First-principles data

An Ag substitutional on In in orthorhombic intermetallic La$_2$InBi$_5$ (space group Cmmm, #65) (1 in 4) was studied in HSE06, where its density of states N(E) averaged over approximately E$_F$ ± 0.4 eV equals 0.502 states/eV per atom. tetragonal antimony oxysulfide (space group P4/nmm, #129) was studied in r²SCAN+D3(BJ), where its strong-absorption onset (α = 10 μm⁻¹) equals 0.748 eV, its reflectivity R(λ = 589 nm) equals 51.78 %, its 589 nm refractive index equals 3.243, its imaginary refractive index (589 nm) equals 2.983, its 193 nm refractive index equals 1.188 and its imaginary refractive index (193 nm) equals 2.302. When Sb2OS2 (kermesite, P-1) is measured, the refractive index is 2.75 (at 589 nm, anisotropic crystal). The (100) facet of tetragonal intermetallic Ag$_2$In$_2$Sn (space group P4/mbm, #127) (16.4 Å film) was studied in PBEsol, where its E$_{vac}$ − E$_F$ equals 4.18 eV. Neutral interstitial P in orthorhombic ordered In$_{0.4}$Ga$_{0.6}$P$_{0.8}$As$_{0.2}$ (space group Imm2, #44) (30-atom cell, from the pure elements) was studied in PET-OMat-S (machine-learned potential), where its E$_f$ equals 2.46 eV. An Au substitutional on Ga in tetragonal Ga$_2$S$_2$Te (space group I4$_1$md, #109) (1 in 12) was studied in LDA, where its calculated largest E$_g$ near the Fermi energy equals 1.709 eV and its calculated HOMO-LUMO energy gap ΔE$_{HL}$ equals 0.000 eV. Within r2SCAN, monoclinic intermetallic Fe$_5$Co$_6$In (space group C2/m, #12) is found to have a density of states N(E) averaged over approximately E$_F$ ± 0.4 eV of 0.268 states/eV per atom, a spin polarization around the Fermi energy of 6.46 % and a largest atomic spin magnetic moment of 3.113 Bohr magnetons. Within PBEsol, a (11-20) film of titanium molybdenum carbide (TiMoC) (about 8 Å thick) is found to have a unit-cell edge length a of 5.038 angstrom, a unit cell dimension b of 5.228 angstrom, a mean NN distance of 2.039 angstrom and a thickness excluding van der Waals radii of 6.089 angstrom. Within r2SCAN, the (010) facet of monoclinic intermetallic W$_4$Ni$_3$ (space group Cm, #8) (6.6 Å film) (remark: doubtful: the cell's symmetry or starting geometry may have kept it from a lower structure) is found to have an E$_{vac}$ − E$_F$ of 4.31 eV.